Relaxed structures from a DFT study of N on O's site near the interface of amorphous Al2O3 on amorphous InGaZnO4

They can include metastable forms and reference structures, such as a clean host or a free molecule. Learned potentials proposed many of the starting structures, and made any amorphous part.

A periodic cell (Al104Ga40In40NO315Zn40, net moment 1 μB), relaxed in HSE06:
540
Lattice="11 11 0 -11 11 0 0 0 25.6374" pbc="T T T"
Ga -2.653 3.721 0.244
O 7.559 9.449 0.248
O -3.436 9.452 0.221
O 0.245 9.908 0.238
O 0.252 20.884 0.217
Ga -2.734 14.725 0.31
O 5.591 7.174 0.436
In 2.559 3.929 0.473
In 2.582 14.948 0.479
Zn 3.53 11.547 0.648
O -5.302 7.179 0.653
Zn -4.116 11.205 0.652
Zn 6.865 11.211 0.656
Zn -7.465 11.532 0.668
In 3.537 7.515 1.048
Ga -5.338 16.317 1.013
O -2.026 5.309 1.056
In -0.06 6.117 1.131
In -7.43 7.506 1.072
O 1.375 7.702 1.091
In -1.611 9.061 1.057
O -2.076 16.318 1.051
Ga 5.685 16.296 1.077
In -0.076 17.115 1.141
O 1.373 18.688 1.113
In -1.599 20.062 1.052
O 3.814 5.389 1.25
O -5.109 14.24 1.152
O 5.808 14.23 1.194
O 3.828 16.388 1.286
O -1.916 2.673 1.6
Zn -0.01 2.865 1.604
O -7.668 9.795 1.582
O 3.325 9.809 1.567
O -7.928 13.207 1.628
O 3.038 13.209 1.629
O -1.921 13.675 1.617
Zn -0.012 13.875 1.629
O 0.383 0.932 1.707
O 0.385 11.946 1.733
Zn -9.548 9.632 1.81
Zn 1.45 9.644 1.82
O 0.912 4.458 2.176
O 0.894 15.478 2.187
O -5.206 11.293 2.313
O 5.79 11.283 2.328
O -1.353 7.513 2.515
O -2.202 10.55 2.49
O 8.803 10.543 2.489
Ga -5.182 13.112 2.549
O -1.346 18.509 2.514
Ga 5.807 13.104 2.577
O -4.644 16.609 2.798
O -4.624 5.564 2.865
Zn -2.567 5.768 2.904
Zn -2.584 16.789 2.917
O 4.302 7.704 3.035
O -6.711 7.693 3.078
Ga -0.636 11.277 3.09
Ga 10.368 11.279 3.077
In 4.264 9.883 3.447
Ga -8.144 13.019 3.428
Ga 2.836 13.018 3.429
Zn -2.146 2.853 3.504
O 0.403 9.706 3.486
In -6.735 9.871 3.462
Zn -2.144 13.848 3.526
O 0.408 20.71 3.483
O 1.076 6.711 3.683
O 1.076 17.713 3.72
O -3.838 13.043 3.809
O 7.17 13.04 3.81
Ga -0.257 7.953 3.943
O -6.39 13.672 3.861
O 4.593 13.655 3.887
Zn -5.992 15.681 3.949
Ga -0.252 18.961 3.944
Ga 1.361 4.868 3.951
Zn 4.993 15.669 3.984
Ga 1.347 15.87 3.968
In -3.618 10.904 4.14
In 7.377 10.905 4.133
O -8.097 11.345 4.117
O 2.89 11.341 4.114
Zn 2.893 7.113 4.245
O -1.717 15.554 4.249
O -1.711 4.548 4.253
In -4.985 7.328 4.29
In 6.003 7.337 4.287
Zn 2.891 18.108 4.286
O 1.657 3.004 4.363
O -4.975 9.386 4.396
O 6.016 9.39 4.402
O 1.628 14.002 4.356
O -0.877 1.45 4.472
O 3.223 5.181 4.541
O -0.89 12.444 4.487
O 3.208 16.168 4.57
O -3.118 6.909 5.034
Zn -9.393 10.177 5.029
Zn 1.606 10.163 5.029
O -3.121 17.906 5
O -8.028 8.832 5.131
O 2.979 8.822 5.109
O -2.255 10.069 5.516
O 8.739 10.074 5.504
Ga -5.29 13.408 5.491
Ga 5.686 13.402 5.517
O -4.821 15.212 5.497
O 6.163 15.2 5.529
Zn 0.136 2.962 5.671
O -0.375 8.103 5.733
Zn 0.132 13.953 5.682
O -0.388 19.111 5.735
O 0.866 4.915 5.869
In -2.759 5.01 5.95
O -4.426 11.879 5.94
O 6.559 11.875 5.939
O 0.852 15.911 5.891
In -2.763 16.013 5.949
O -5.961 6.841 6.121
O 5.051 6.844 6.12
In 2.796 4.035 6.355
In 2.784 15.044 6.386
In -1.23 11.537 6.497
In 9.773 11.543 6.474
In -2.343 8.229 6.583
O -6.856 13.324 6.572
O 4.127 13.326 6.596
In -2.358 19.23 6.562
Zn 0.285 6.541 6.717
O -10.183 10.738 6.722
O 0.826 10.736 6.724
Zn 0.273 17.549 6.718
In -7.133 8.308 6.939
In 3.862 8.302 6.928
O -1.264 2.6 7.025
O -1.27 13.598 7.036
Zn 2.732 11.942 7.119
Zn -8.256 11.95 7.121
O 1.496 2.541 7.185
O 1.489 13.541 7.195
O -6.85 10.405 7.302
O 4.146 10.397 7.291
Zn -5.371 5.403 7.385
O -1.598 6.304 7.369
Zn -5.369 16.412 7.391
O -1.619 17.314 7.362
O 1.736 7.705 7.608
O 1.723 18.708 7.617
In -4.625 10.827 7.676
In 6.37 10.822 7.671
O -3.57 4.438 7.78
O -3.943 8.82 7.817
O 7.06 8.819 7.812
O -3.576 15.439 7.779
Ga 0.823 9.315 7.927
Ga 0.821 20.324 7.931
O 3.991 4.5 7.982
O 3.988 15.499 8.013
O 8.44 11.428 8.137
O -2.558 11.424 8.161
In -2.908 13.565 8.512
In 8.088 13.557 8.493
Ga -6.578 13.732 8.549
O -0.865 9.058 8.648
Ga 4.411 13.722 8.57
O -4.912 12.897 8.651
O 6.084 12.896 8.662
O -0.863 20.074 8.67
In 0.255 3.021 8.82
In 0.247 14.023 8.824
Zn -2.436 5.509 9.008
O -6.806 8.339 9.031
O 4.201 8.335 9.022
Zn -2.447 16.52 9.011
O -7.664 12.188 9.125
O 3.335 12.169 9.118
Ga -7.113 10.237 9.194
Ga 3.889 10.23 9.184
O -5.088 6.117 9.275
O 5.919 6.121 9.284
O -9.022 9.787 9.359
O 1.98 9.774 9.357
O -0.026 1.102 9.571
O -1.567 3.779 9.622
Zn 2.27 7.61 9.579
In -4.708 8.143 9.649
O -0.027 12.094 9.555
O -1.558 14.801 9.632
Zn 2.254 18.604 9.584
In 6.297 8.149 9.652
O -5.301 10.395 9.789
O 5.702 10.389 9.779
O 1.693 3.91 9.998
In -1.628 10.929 9.998
In 9.377 10.91 9.961
O 1.669 14.899 10.027
Ga -1.009 7.905 10.147
O -2.664 7.049 10.225
Zn -9.328 11.519 10.179
Zn 1.674 11.516 10.158
O -2.668 18.064 10.231
Ga -1.01 18.914 10.168
Ga 4.719 5.305 10.397
O 0.501 6.936 10.392
O -6.464 14.45 10.362
O 4.508 14.439 10.383
Ga 4.697 16.298 10.369
O 0.49 17.932 10.404
Zn 6.142 12.234 10.564
Zn -4.857 12.252 10.555
O -2.903 12.508 10.595
O 8.096 12.472 10.593
O 3.232 6.446 10.776
O 3.22 17.435 10.77
Ga 2.887 3.03 11.173
Ga 2.861 14.027 11.211
O -1.245 9.369 11.312
O -1.243 20.386 11.326
In 1.241 5.352 11.589
In 1.19 16.332 11.614
In -1.816 2.826 11.718
O -8.816 12.444 11.743
O 2.189 12.412 11.737
In -1.796 13.843 11.748
O -5.109 8.488 11.942
O -7.622 9.372 11.868
O 3.387 9.368 11.891
O -5.55 5.936 12.026
O 5.455 5.946 12.047
Zn -3.453 6.259 11.97
Ga -6.777 7.524 11.988
Ga 4.236 7.533 12.007
O 5.901 8.501 11.959
Zn -3.444 17.275 11.985
O -0.055 3.712 12.167
O -5.748 12.225 12.236
O 5.278 12.227 12.26
O -0.044 14.693 12.264
O -2.852 4.514 12.413
Zn -6.006 10.337 12.409
Zn 4.991 10.345 12.448
O -2.883 15.514 12.396
O 2.869 4.276 12.494
O 2.843 15.275 12.528
O -0.858 12.085 12.803
O -0.835 1.158 12.856
Ga 0.99 1.319 13.129
Ga -1.197 8.919 13.11
Ga 0.966 12.245 13.094
Ga -1.198 19.941 13.124
O -2.705 7.752 13.205
O -2.693 18.76 13.216
O 0.552 8.252 13.435
Ga -8.706 9.128 13.363
Ga 2.291 9.104 13.375
Zn 4.364 15.906 13.443
O 0.556 19.292 13.45
Zn 4.348 4.921 13.469
O 3.285 7.34 13.54
O 3.281 18.362 13.529
O 0.581 16.623 13.65
O 0.621 5.586 13.658
Ga -5.066 13.044 13.695
Ga 5.95 13.053 13.723
Ga -4.317 8.428 13.757
Ga 6.699 8.443 13.774
O -3.216 13.177 13.776
O 7.804 13.199 13.826
Al 0.005 3.99 13.912
O 1.531 10.731 13.969
O -9.438 10.783 13.952
O -5.125 14.844 14.026
O 5.893 14.857 14.024
Al -3.222 4.065 14.079
O -4.764 10.177 14.066
O 6.262 10.194 14.082
Al 0.083 14.992 14.053
Al -3.237 15.051 14.059
O 1.047 13.537 14.342
O 1.041 2.653 14.37
O -1.492 9.923 14.599
O 9.496 9.939 14.61
Al 0.668 6.954 14.666
Al 0.654 17.983 14.67
In -1.697 12.058 14.791
In 9.313 12.063 14.828
O -1.539 14.79 14.827
O -1.503 3.872 14.86
O -3.511 16.575 15.035
O -3.518 5.573 15.056
O -7.887 9.229 15.132
O 3.121 9.216 15.136
O -5.242 7.602 15.223
O 5.759 7.606 15.226
Al -7.345 7.501 15.34
O 4.156 5.704 15.392
Al 3.663 7.504 15.363
O -5.688 12.448 15.375
O 5.334 12.456 15.402
O 4.142 16.693 15.361
O -0.79 7.208 15.602
O -0.789 18.243 15.629
Al 1.96 10.411 15.723
Al -9.033 10.451 15.693
Al -4.827 10.922 15.664
Al 6.202 10.936 15.685
Al -5.158 5.664 15.838
O 1.994 6.761 15.76
Al -5.139 16.683 15.836
O 1.987 17.762 15.754
O 3.085 3.431 15.897
O 3.098 14.396 15.869
Al -1.144 8.946 16.043
Al 1.408 2.558 16.139
Al -2.348 6.472 16.08
Al 1.437 13.515 16.095
O 0.687 15.259 16.1
Al 2.47 16.041 16.103
Al -2.359 17.498 16.067
Al -1.164 19.979 16.079
Al 2.505 5.081 16.189
O -3.184 11.294 16.203
O 7.838 11.302 16.247
O -8.751 12.026 16.327
O 2.261 11.989 16.338
O -0.454 1.891 16.435
O 0.724 4.285 16.441
O -2.783 8.234 16.388
O 8.19 8.253 16.359
O 0.475 9.618 16.427
Al -6.389 13.762 16.429
O 0.474 20.678 16.384
O -0.446 12.86 16.456
Al 4.6 13.735 16.472
Al -1.145 14.568 16.642
Al -1.146 3.58 16.703
O -5.467 9.742 16.794
O 5.538 9.758 16.785
O -5.221 15.09 16.78
O 5.754 15.084 16.802
Al -4.474 8.211 16.925
Al 6.509 8.228 16.928
O -2.073 5.127 17.22
O -2.896 13.774 17.194
O 8.085 13.79 17.242
O -2.05 16.126 17.172
O -7.04 7.658 17.301
O 4.011 7.678 17.342
O -4.341 6.386 17.364
O -4.305 17.388 17.358
Al -3.706 4.294 17.64
Al -3.673 15.284 17.598
O 2.723 10.136 17.698
O -8.27 10.171 17.69
Al -6.812 9.304 17.841
Al -3.099 12.131 17.755
Al 7.898 12.143 17.802
Al 4.225 9.341 17.88
O -6.69 12.931 17.938
O 2.533 16.204 17.872
O 2.62 5.26 17.954
O 4.281 12.899 17.981
O 1.54 2.545 18.136
O 1.548 13.575 18.072
Al 0.984 20.583 18.092
Al 1.009 9.541 18.151
Al 2.625 12.029 18.187
Al -8.358 12.059 18.163
Al 2.733 17.869 18.339
Al 1.134 4.334 18.516
Al 2.857 6.903 18.473
O -0.674 14.503 18.478
O -0.811 20.078 18.543
O -0.718 3.478 18.551
O 1.427 7.904 18.641
O -0.769 9.068 18.635
O -4.51 11.526 18.642
Al -0.118 12.78 18.602
Al 1.155 15.294 18.633
O 1.381 18.949 18.563
Al -0.105 1.791 18.725
O -4.27 8.487 18.708
O 6.749 8.509 18.702
O 6.485 11.539 18.673
O -1.677 11.785 18.728
O 0.868 11.214 18.817
O 9.334 11.8 18.768
O 0.091 5.734 18.898
O -10.136 11.184 18.872
O 0.126 16.739 18.871
Al -3.799 6.776 19.14
Al -3.777 17.825 19.112
Al -1.535 16.031 19.186
O -3.543 4.735 19.345
Al -1.55 5.026 19.251
O -2.07 6.817 19.35
Al -0.306 7.409 19.3
O -3.464 15.645 19.306
O -2.047 17.817 19.296
Al -0.298 18.424 19.254
Al 5.092 12.45 19.526
Al -5.873 12.494 19.47
O -6.459 9.337 19.629
O 4.581 9.476 19.612
Al 9.487 10.278 19.648
Al -1.534 10.291 19.658
Al -4.63 9.952 19.781
Al 6.359 9.951 19.819
O -7.644 11.876 19.886
O 3.335 11.821 19.957
O 3.446 17.731 19.957
O 3.576 6.738 20.094
O 1.857 4.261 20.33
O 6.065 6.316 20.334
O -5.061 6.392 20.342
O 0.42 12.932 20.427
O 5.939 13.844 20.43
O 1.86 15.242 20.354
O 0.435 1.884 20.51
O -3.026 10.145 20.495
O 8.005 10.118 20.495
O -5.008 13.78 20.463
Al -6.168 7.758 20.74
Al -10.04 11.168 20.75
Al 0.921 11.226 20.705
Al -4.721 15.569 20.738
O 1.902 9.722 20.757
Al 6.138 15.643 20.779
O -8.928 9.745 20.865
Al -7.243 10.466 20.941
O -5.426 11.338 20.877
O -1.213 15.718 20.917
O -1.242 4.684 20.982
O 0.053 7.446 21.033
Al 3.628 10.273 20.965
O 5.705 11.394 20.966
O 0.114 18.468 20.983
Al 2.937 5.442 21.085
O -0.623 10.439 21.108
Al 2.94 16.463 21.066
O -0.567 21.335 21.093
Al 4.983 7.503 21.152
Al 1.303 3.018 21.456
O -4.821 8.774 21.461
O 6.233 8.775 21.506
Al 1.264 13.999 21.471
O 4.367 4.567 21.711
Al 1.584 8.183 21.746
Al 6.612 12.757 21.735
O 4.37 15.574 21.657
Al 0.056 5.761 21.832
Al -4.387 12.633 21.817
Al 0.044 16.789 21.785
Al 1.665 19.149 21.771
O -7.399 8.212 22.013
O 3.56 8.526 21.953
Al -3.422 9.603 22.125
Al 7.63 9.632 22.137
O 1.844 6.336 22.156
O -2.716 13.312 22.244
O 8.246 13.353 22.233
O 1.805 17.252 22.161
O -3.842 4.838 22.31
O -3.75 15.793 22.277
Al -2.151 4.181 22.424
Al -2.057 15.162 22.382
O 0.994 11.473 22.513
O -8.326 13.405 22.481
O 2.651 13.491 22.521
O 0.504 4.015 22.642
O -10.016 11.402 22.565
O 0.347 14.928 22.632
O 3.849 10.975 22.737
O -7.139 10.914 22.753
Al -0.42 10.26 22.871
Al -6.871 14.297 22.9
Al 4.139 14.343 22.906
Al -0.394 21.192 22.88
N 5.124 6.735 23.018
O -1.962 9.074 22.99
O -4.012 11.09 23.002
O -1.931 20.047 22.994
O -1.212 5.943 23.101
O 7.162 11.142 23.103
O -5.397 13.349 23.12
O 5.578 13.294 23.117
O -1.215 16.929 23.078
O 0.731 8.875 23.267
Al -8.548 11.815 23.306
Al 2.45 11.872 23.292
O 0.755 19.801 23.275
O -5.971 6.451 23.629
Al -6.857 7.912 23.639
Al 4.083 8.19 23.593
Al 5.386 11.018 23.642
Al -4.41 16.759 23.604
Al -4.433 5.745 23.719
Al -5.653 10.833 23.722
Al -1.73 7.46 23.753
Al 8.521 12.483 23.787
Al -1.726 18.44 23.758
Al -2.301 12.722 23.871
O -3.45 18.173 24.146
O -1.694 3.567 24.179
O -3.424 7.146 24.192
O -5.642 9.129 24.247
O 5.387 9.27 24.202
O -1.011 11.531 24.186
O 9.953 11.476 24.168
O -1.703 14.531 24.221
Al 0.079 3.91 24.312
Al 0.084 14.908 24.337
O 2.809 8.109 24.746
O -6.952 14.461 24.663
O 4.073 14.48 24.667
O 2.829 19.044 24.773
O 2.122 11.525 24.947
Al 1.007 8.412 25
O -8.87 11.513 24.967
Al -5.292 13.645 25
Al 5.717 13.676 25.05
O -4.394 15.638 25.019
Al 1.036 19.364 25.011
O -4.326 4.577 25.095
Al 6.538 8.269 25.125
O 0.988 5.106 25.216
O -0.75 7.667 25.223
Al -4.454 8.202 25.185
O -5.813 11.808 25.215
O 5.186 11.846 25.225
O -3.509 12.963 25.169
O 7.488 12.954 25.177
O 0.99 16.114 25.213
O -0.758 18.636 25.232
O 0.563 2.546 25.314
O 0.568 13.557 25.344
Al 0.407 0.72 25.469
Al 0.424 11.734 25.5
